First-principles data

Ti6Mn5Al (space group Immm, no. 71) by r²SCAN => formation enthalpy -0.16 eV atom⁻¹
Mg2HgCdS4 (space group Pc, no. 7) by r²SCAN+rVV10 => elastic shear modulus 17 GPa, Young's modulus 47 GPa
WNi3 (space group Pmmn, no. 59) by PBEsol => density 13.01 g/cm³, energy above the convex hull of competing phases -17 meV atom⁻¹, total DOS at the Fermi energy 0.68 per eV per atom
LiGe2N3 (space group Cmc21) by r²SCAN => density 4.86 g/cm³, energy above the convex hull of competing phases -120 meV atom⁻¹, cohesive energy Ec 4.40 eV atom⁻¹
LuBi3O6 (space group R-3), interstitial Ni by the study of a defect (r²SCAN, against HSE06's band edges) => defect formation energy at mid-gap under the most favorable growth conditions 1.27 eV, ΔEf of the interstitial (EF at mid-gap, μ of the pure element) 1.08 eV
Na5H7Se4O18 (space group P-1) by r²SCAN => K0 35 GPa
Cu2In2SeS3 (space group C2, no. 5) by HSE06 => volume per atom 22.3 Å³/atom
skippenite (Bi2TeSe2) (space group R-3m), Ta on Bi's site by the study of a defect in HSE06 (with r²SCAN+rVV10's lattice and size correction) => HSE06 ionization energy of the deepest defect level, measured from the nearer band edge 0.06 eV
Co3Pd(30-31) slab (space group P63/mmc, no. 194) by r²SCAN => workfunction 4.65 eV
InSnSe3 (space group P-31m, no. 162) by r²SCAN+rVV10 => calculated band gap Eg 0.39 eV
DyCuOSe (space group P4/nmm, no. 129) by HSE06 => density 8.11 g/cm³, energy above the convex hull of competing phases -27 meV atom⁻¹
Ba3Ta4O12 (space group Im-3m, no. 229) by a search for hops corrected in HSE06 (with a learned potential, which alone relaxed some or all structures) => activation energy for oxygen migration by the vacancy mechanism along the most favourable path, calculated with HSE06 2.36 eV